{"formula": "hexagonal zirconium diboride (ZrB₂)", "sg": "P6/mmm", "case": "B-site Cu, element-rich limits at μi = μi(pure element) or where a vacancy formation energy reaches zero, other compounds neglected", "xc": "DFT-r2SCAN", "remark": "not checked against measurements; may not be converged with the cell's size", "heat of solution of bulk copper at the Zr-rich limit [eV]": 0.78, "heat of solution of bulk copper at the B-rich limit [eV]": 2.38}
{"formula": "NbC", "sg": "Fm-3m", "case": "Al on C's site, rich limits set by the pure elements or spontaneous vacancies, ignoring other compounds", "xc": "DFT-r2SCAN", "remark": "not checked against measurements", "heat of solution of bulk aluminum at the Nb-rich limit [eV]": 4.77, "heat of solution of bulk aluminum at the C-rich limit [eV]": 4.84}
{"formula": "cubic Ta", "sg": "Im3̄m, #229", "case": "Cᵢ, C in its ground-state site, adjacent to 6 Ta, carbon reference state: diamond", "xc": "DFT-r2SCAN", "remark": "this method missed its lab check on heats of solution", "solution energy without ZPE correction [eV]": -1.25}
{"formula": "interstitially incorporated Mg in amorphous Ti₄₂C₁₇N₄₁", "case": "geometry-optimized from the largest cavities, site average", "xc": "PBEsol on r2SCAN geometries", "remark": "not checked against measurements; a learned potential made the glass", "solution energy relative to bulk Mg [eV]": -1.02}
{"formula": "interstitially incorporated Mo in amorphous GeO₂", "case": "charge state 0, averaged over the lowest-energy site in each cell", "xc": "r2SCAN+rVV10 on r2SCAN geometries", "remark": "not checked against measurements; a learned potential made the glass", "solution energy relative to bulk Mo [eV]": 0.22, "formation energy with μ_Mo set to the energy of an isolated Mo atom [eV]": -5.76}
{"formula": "niobium diboride", "sg": "P6/mmm", "case": "copper on the boron site", "xc": "RPBE on r2SCAN geometries", "remark": "not checked against measurements", "solution energy of Cu relative to bulk Cu and bulk B [eV]": 1.47}
{"formula": "orthorhombic NiSi", "sg": "Pnma, #62", "case": "Geᵢ", "xc": "RPBE on r2SCAN geometries", "remark": "not checked against measurements; it pushes an atom of Si off its site", "solution energy of Ge relative to bulk Ge [eV]": 3.23}
{"formula": "orthorhombic TiSi₂", "sg": "Fddd, #70", "case": "C bound to the Si vacancy, C coordinated by 3 Si and 1 Ti, vacancy formation energy included, C from CH₄ releasing H₂, removed Si referenced to elemental Si", "xc": "RPBE on rescaled r2SCAN geometries", "remark": "not checked against measurements", "solution energy without ZPE correction [eV]": 4.42, "solution energy with zero-point vibrational energy (ZPVE) evaluated at the r2SCAN level [eV]": 3.86}
{"formula": "densified a-SiO₂", "case": "one CH4 molecule, lowest-energy solute site in one amorphous cell, centred 2.91 Å from the nearest atom of the solute-free host, minimum solute–host separation r(H–O) = 2.46 Å", "xc": "r2SCAN on r2SCAN+rVV10 geometries", "remark": "not checked against measurements; the glass is a bond-switching model", "ΔE_sol (free gas → dissolved state, negative if exothermic) [eV]": 0.15}
{"formula": "cubic WN", "sg": "Pm3̄m, #221", "case": "Ni_W, element-rich limits at μ_i = μ_i(pure element) or where a vacancy formation energy reaches zero, other compounds neglected", "xc": "DFT-r2SCAN", "remark": "not checked against measurements", "heat of solution of bulk nickel at the W-rich limit [eV]": 2.27, "heat of solution of bulk nickel at the N-rich limit [eV]": 1.31}
{"formula": "cubic Cu", "sg": "Fm3̄m, #225", "case": "Fe_Cu", "xc": "PBEsol on r2SCAN geometries", "remark": "not checked against measurements", "solution energy of Fe relative to bulk Fe [eV]": 0.87}
{"formula": "interstitially incorporated Na in amorphous Si₄O₅N₂", "case": "in charge state +1, E_F = (E_VBM + E_CBM)/2, averaged over the most favourable site per cell", "xc": "DD-PBE0 on r2SCAN geometries", "remark": "not checked against measurements; a learned potential made the glass", "formation energy with μ_Na set to the energy of an isolated Na atom [eV]": -2.66}
{"formula": "tetragonal AlTiN₂", "sg": "I4₁/amd, #141", "case": "Ag_Al, atomically ordered alloy", "xc": "optB86b-vdW on r2SCAN geometries", "remark": "not checked against measurements", "solution energy of Ag relative to bulk Ag and bulk Al [eV]": 5.34}
{"formula": "TaC", "sg": "Fm-3m", "case": "Mn on C's site, rich limits set by the pure elements or spontaneous vacancies, ignoring other compounds", "xc": "optB86b-vdW on r2SCAN geometries", "remark": "not checked against measurements", "heat of solution of bulk manganese at the Ta-rich limit [eV]": 4.19, "heat of solution of bulk manganese at the C-rich limit [eV]": 4.78}
{"formula": "interstitially incorporated Zn in amorphous Al₃O₃N", "case": "charge state 0, averaged over the lowest-energy site in each cell", "xc": "r2SCAN+rVV10 on r2SCAN geometries", "remark": "not checked against measurements; a learned potential made the glass", "solution energy relative to bulk Zn [eV]": 1.98, "formation energy with μ_Zn set to the energy of an isolated Zn atom [eV]": 0.30}
{"formula": "cubic HfN", "sg": "Fm3̄m, #225", "case": "Co_Hf", "xc": "DFT-r2SCAN", "remark": "not checked against measurements", "solution energy of Co relative to bulk Co and bulk Hf [eV]": 2.71}
{"formula": "added La atom in a-SiCN:H (H content 39 at.%)", "case": "in charge state +1, E_F = (E_VBM + E_CBM)/2, averaged over the most favourable site per cell", "xc": "DFT-r2SCAN", "remark": "not checked against measurements; the glass is a bond-switching model", "solution energy relative to bulk La [eV]": -0.88, "formation energy with μ_La set to the energy of an isolated La atom [eV]": -4.81}
{"formula": "cubic W", "sg": "Im3̄m, #229", "case": "Nᵢ, most favorable position, N 6-fold coordinated by W, with respect to N in gaseous N₂", "xc": "r2SCAN+rVV10 on rescaled r2SCAN geometries", "remark": "the same calculation in r2SCAN missed its lab check on heats of solution", "solution energy without ZPE correction [eV]": 1.39, "solution energy with zero-point vibrational energy (ZPVE) evaluated at the r2SCAN level [eV]": 1.42}
{"formula": "interstitially incorporated Si in amorphous Ti₄₂Si₈N₅₀", "case": "geometry-optimized from the largest cavities, site average", "xc": "RPBE on r2SCAN geometries", "remark": "not checked against measurements; a learned potential made the glass; the glass settled further at some sites", "solution energy relative to bulk Si [eV]": 0.60}
{"formula": "non-crystalline Si₄O₅N₂", "case": "one H2O molecule, lowest-energy solute site in one amorphous cell, centred 2.3 Å from the nearest atom of the solute-free host, minimum solute–host separation r(H–O) = 1.82 Å", "xc": "r2SCAN on r2SCAN+rVV10 geometries", "remark": "not checked against measurements; a learned potential made the glass; for the intact gas, which may also react with the glass", "ΔE_sol (free gas → dissolved state, negative if exothermic) [eV]": -0.43}
{"formula": "hexagonal TaN", "sg": "P6̄m2, #187", "case": "Cu_Ta, element-rich limits at μ_i = μ_i(pure element) or where a vacancy formation energy reaches zero, other compounds neglected", "xc": "DFT-r2SCAN", "remark": "not checked against measurements", "heat of solution of bulk copper at the Ta-rich limit [eV]": 4.19, "heat of solution of bulk copper at the N-rich limit [eV]": 1.54}
{"formula": "interstitial Ru atom in a-SiO₂ with an OH:Si ratio of 1:6", "case": "in charge state +3, E_F = (E_VBM + E_CBM)/2, averaged over the most favourable site per cell", "xc": "HSE06 on r2SCAN geometries", "remark": "not checked against measurements; the glass is a bond-switching model", "formation energy with μ_Ru set to the energy of an isolated Ru atom [eV]": 2.67}
{"formula": "cubic AlNi", "sg": "Pm3̄m, #221", "case": "Au_Al, element-rich limits at μ_i = μ_i(pure element) or where a vacancy formation energy reaches zero, other compounds neglected", "xc": "DFT-r2SCAN", "remark": "not checked against measurements", "heat of solution of bulk gold at the Ni-rich limit [eV]": 0.17, "heat of solution of bulk gold at the Al-rich limit [eV]": 1.23}
{"formula": "interstitially incorporated Cu in amorphous La₂Si₂O₇", "case": "in charge state +1, E_F = (E_VBM + E_CBM)/2, averaged over the most favourable site per cell", "xc": "PBEsol on r2SCAN geometries", "remark": "not checked against measurements; a learned potential made the glass; the glass settled further in some cells", "solution energy relative to bulk Cu [eV]": 0.84, "formation energy with μ_Cu set to the energy of an isolated Cu atom [eV]": -3.24}
{"formula": "amorphous SiCN:H dielectric whose H atomic fraction is 21% (represented by Si₄₆N₃₂C₂₆H₂₈)", "case": "one Cl2 molecule, lowest-energy solute site in one amorphous cell, centred 1.57 Å from the nearest atom of the solute-free host, minimum solute–host separation r(Cl–N) = 2.03 Å", "xc": "r2SCAN on r2SCAN+rVV10 geometries", "remark": "not checked against measurements; the glass is a bond-switching model; for the intact gas, which may also react with the glass; the gas is partly an ion, which semilocal DFT favours", "ΔE_sol (free gas → dissolved state, negative if exothermic) [eV]": 2.09}
{"formula": "Ti2AlC", "sg": "P63/mmc", "case": "O trapped at a vacancy of C, O next to 6 Ti, including the vacancy's formation, O taken from O2 gas, removed C referred to the pure element", "xc": "RPBE on rescaled r2SCAN geometries", "remark": "not checked against measurements", "solution energy without ZPE correction [eV]": -3.00, "solution energy with zero-point vibrational energy (ZPVE) evaluated at the r2SCAN level [eV]": -2.96}
{"formula": "cubic AlRu", "sg": "Pm3̄m, #221", "case": "Pᵢ, most favorable position, P surrounded by 2 Al and 4 Ru atoms, supplied by PH₃ decomposition with H₂ evolution", "xc": "r2SCAN+rVV10 on rescaled r2SCAN geometries", "remark": "not checked against measurements", "solution energy without ZPE correction [eV]": 2.70, "solution energy with zero-point vibrational energy (ZPVE) evaluated at the r2SCAN level [eV]": 2.56}
{"formula": "phosphosilicate glass (P/Si molar ratio 0.125, simulated as Si₃₂P₄O₇₄)", "case": "one Ne atom, lowest-energy solute site in one amorphous cell, centred 2.96 Å from the nearest atom of the solute-free host, minimum solute–host separation r(Ne–O) = 2.96 Å", "xc": "PBE0-D3(BJ) on r2SCAN+rVV10 geometries", "remark": "not checked against measurements; the glass is a bond-switching model", "ΔE_sol (free gas → dissolved state, negative if exothermic) [eV]": -0.09}
{"formula": "a-SiOCN containing 11 at.% H (Si₄₀O₄₀N₁₈C₁₀H₁₄ cell)", "case": "one CO2 molecule, lowest-energy solute site in one amorphous cell, centred 2.89 Å from the nearest atom of the solute-free host, minimum solute–host separation r(O–H) = 2.57 Å", "xc": "PBE0-D3(BJ) on r2SCAN+rVV10 geometries", "remark": "not checked against measurements; the glass is a bond-switching model; for the intact gas, which may also react with the glass", "ΔE_sol (free gas → dissolved state, negative if exothermic) [eV]": -0.49}
{"formula": "cubic Mo", "sg": "Im3̄m, #229", "case": "Rh_Mo", "xc": "PBEsol on r2SCAN geometries", "remark": "not checked against measurements", "solution energy of Rh relative to bulk Rh [eV]": 0.52}
{"formula": "NbAl3", "sg": "I4/mmm", "case": "O trapped at a vacancy of Nb, O next to 4 Al, including the vacancy's formation, O taken from O2 gas, removed Nb referred to the pure element", "xc": "DFT-r2SCAN", "remark": "not checked against measurements", "solution energy without ZPE correction [eV]": -0.74, "solution energy E_sol including zero-point energy [eV]": -0.73}
{"formula": "CuAl2", "sg": "I4/mcm", "case": "Ta on Al's site", "xc": "PBEsol on r2SCAN geometries", "remark": "not checked against measurements", "solution energy of Ta relative to bulk Ta and bulk Al [eV]": 0.54}